Calculated properties

When Ba₂HfS₄ (I4/mmm, #139) is calculated with r2SCAN+rVV10, the elastic shear modulus is 34 GPa and the E is 86 GPa.
We ran r2SCAN+U on bismuth nickel manganese oxide (Bi₂NiMnO₆) (C2/c, #15) and found that its elastic shear modulus is 71 GPa and its E is 182 GPa.
When Na₂ZrS₃ (C2/m, #12) is calculated with r2SCAN+rVV10, the elastic shear modulus is 33 GPa and the E is 82 GPa.
When Mg2CdSeS2 (Cmc21) is calculated with r2SCAN+rVV10, the elastic shear modulus is 18 GPa and the E is 48 GPa.
When BaLuAgSe₃ (Cmcm, #63) is calculated with r2SCAN+rVV10, the elastic shear modulus is 29 GPa and the E is 72 GPa.
We ran r2SCAN on Ba₄HfO₆ (R-3c, #167) and found that its elastic shear modulus is 40 GPa and its E is 103 GPa.
When Mg₄Te₃S (P-43m, #215) is calculated with r2SCAN+rVV10, the elastic shear modulus is 15 GPa and the E is 39 GPa.
We ran r2SCAN+U on CuZnW₂O₈ (P-1, #2) and found that its elastic shear modulus is 56 GPa and its E is 149 GPa.
We ran r2SCAN on Hf₃Pd₄Si₄ (Immm, #71) and found that its elastic shear modulus is 93 GPa and its E is 238 GPa.
When Pt₃Se₂ (R32, #155) is calculated with r2SCAN, the elastic shear modulus is 23 GPa and the E is 65 GPa.
We ran r2SCAN on Y3GaTe2 (C2/m) and found that its elastic shear modulus is 35 GPa and its E is 88 GPa.
We ran r2SCAN+rVV10 on Al₄SiO₈ (P-1, #2) and found that its elastic shear modulus is 89 GPa and its E is 229 GPa.
When Li₄YP₂ (R-3m, #166) is calculated with r2SCAN+D4, the elastic shear modulus is 54 GPa and the E is 124 GPa.
We ran r2SCAN on Ni₃Mo₂O₈(TeO₃) (C2/m, #12) and found that its elastic shear modulus is 54 GPa and its E is 139 GPa.
We ran r2SCAN on Er₂GeO₅ (P2₁/c, #14) and found that its elastic shear modulus is 56 GPa and its E is 146 GPa.
We ran r2SCAN+U on Ba3Fe2O6 (P21/c) and found that its elastic shear modulus is 22 GPa and its E is 58 GPa.
When La4Sn2I3 (P-3m1) is calculated with r2SCAN+rVV10, the elastic shear modulus is 14 GPa and the E is 35 GPa.
We ran r2SCAN on Dy₂Pd₂Ga (C2/c, #15) and found that its elastic shear modulus is 29 GPa and its E is 79 GPa.
When InNb₃N₄ (Pm-3m, #221) is calculated with PBEsol, the elastic shear modulus is 43 GPa and the E is 123 GPa.
When Rh₅Pt₂ (I4/mmm, #139) is calculated with r2SCAN, the elastic shear modulus is 127 GPa and the E is 330 GPa.
We ran r2SCAN+rVV10 on KTbZnTe₃ (Cmcm, #63) and found that its elastic shear modulus is 11 GPa and its E is 28 GPa.
We ran r2SCAN on hcp gadolinium metal and found that its elastic shear modulus is 26 GPa and its E is 63 GPa. Measurements on Gd (P63/mmc) find a shear modulus of 22.36 GPa (hcp) and a Young's modulus of 55.8 GPa (α, close-packed hexagonal, 300 K).
When Zn₃BeTe₄ (P-43m, #215) is calculated with r2SCAN, the elastic shear modulus is 28 GPa and the E is 72 GPa.
When BaAl12O19 (P63mc) is calculated with r2SCAN, the elastic shear modulus is 128 GPa and the E is 318 GPa.
We ran r2SCAN on Lu₂RuCu₃Si₄ (P-4m2, #115) and found that its elastic shear modulus is 75 GPa and its E is 191 GPa.
When Pd2Se (Pnma) is calculated with r2SCAN, the elastic shear modulus is 16 GPa and the E is 46 GPa.
We ran r2SCAN on Zn₂Al₄Si₅O₁₈ (Cccm, #66) and found that its elastic shear modulus is 47 GPa and its E is 128 GPa.
We ran r2SCAN on Y2CuGe (Amm2) and found that its elastic shear modulus is 50 GPa and its E is 123 GPa.
When NaZn₂InTe₄ (I-4, #82) is calculated with r2SCAN+rVV10, the elastic shear modulus is 12 GPa and the E is 33 GPa.
When Nb6Zn7 (R-3m) is calculated with r2SCAN, the elastic shear modulus is 99 GPa and the E is 248 GPa.
When SrZnBi₂ (I4/mmm, #139) is calculated with r2SCAN, the elastic shear modulus is 21 GPa and the E is 53 GPa.
We ran r2SCAN on La₃In₂Ga₃O₁₂ (Ia-3d, #230) and found that its elastic shear modulus is 65 GPa and its E is 171 GPa.